Calculated properties

Task: estimate the DFT-PBEsol result for Ca$_{6}$Si$_{2}$NF [#225].
Answer: E$_{f}$ -1.15 eV per atom

Q: What does DFT-HSE06 give for Pb$_{2}$ZnF$_{6}$ [#139]?
A: The E$_{f}$ is -2.41 eV per atom.

Q: What does DFT-r2SCAN give for Ti$_{4}$B$_{2}$SnPb [#10]?
A: The E$_{f}$ is -0.49 eV per atom.

Task: estimate the DFT-r2SCAN result for Y$_{4}$Ni$_{3}$Pt [#123].
Answer: E$_{f}$ -0.59 eV per atom